{"compound": "tantalum manganese boride TaMnB4", "space_group": "P6/mmm", "system": "neutral B antisite on the Mn site, 48 atoms per supercell", "method": "PBEsol", "remark": "doubtful", "total magnetic moment per cell [μ_B]": 3.753}
{"compound": "Au4Cu5Zn intermetallic", "space_group": "C2/m", "method": "GAM", "remark": "doubtful: it includes the strain energy of another functional's geometry", "formation enthalpy [eV/atom]": -0.01}
{"compound": "Hf2RuAl3 intermetallic", "space_group": "R-3m", "system": "neutral Al antisite on the Hf site, 24 atoms per supercell", "method": "LDA", "density of states within about 0.4 eV of the Fermi energy [states/eV per atom]": 0.736}
{"compound": "TaNi3", "space_group": "P63/mmc", "method": "LDA", "density of states within about 0.4 eV of the Fermi energy [states/eV per atom]": 0.521}
{"compound": "Cu6ZnGa intermetallic", "space_group": "P-6m2", "system": "Si incorporated on the Ga sublattice, substitution level 1/6", "method": "r2SCAN+SOC", "density of states within about 0.4 eV of the Fermi energy [states/eV per atom]": 0.283}
{"compound": "InSb2Se", "space_group": "R3m", "system": "2D sheet, 2-layer-thick film", "method": "r2SCAN+D3(BJ)", "remark": "doubtful", "vacuum work function [eV]": 5.32}
{"compound": "Ba2Zn2O2SeTe(11-20) surface", "space_group": "P3m1", "system": "10.5 Å thick film", "method": "HSE06", "EA [eV]": 1.80}
{"compound": "MgNiSn2 intermetallic", "space_group": "Cmmm", "system": "(100) slab, 9.2 Å thick film", "method": "HSE06", "remark": "doubtful", "density of states within about 0.2 eV of the Fermi energy [states/eV per atom]": 0.442}
{"compound": "palladium bismuth selenide Pd5BiSe2", "system": "In incorporated on the Bi sublattice in a sheet, substitution level 1/4", "method": "SevenNet-l3i5 (machine-learned potential)", "ΔE_sub [eV]": -0.82}
{"compound": "strontium calcium germanide SrCaGe", "space_group": "F-43m", "method": "PET-OMat-S+D3(BJ) (machine-learned potential)", "wavenumber of the lowest-lying optical phonon at the Brillouin zone centre (negative if imaginary) [cm-1]": 141.2}
{"compound": "silver cadmium tin sulfide Ag2CdSnS4", "space_group": "Pm", "system": "neutral Ag vacancy (site 1 of 2), 32-atom simulation cell, with respect to the elemental phases", "method": "r2SCAN", "formation enthalpy [eV]": 1.02}
{"compound": "CrFePt6 intermetallic", "space_group": "P4/mmm", "method": "MACE-MPA-0 (machine-learned potential)", "formation enthalpy [eV/atom]": -0.23}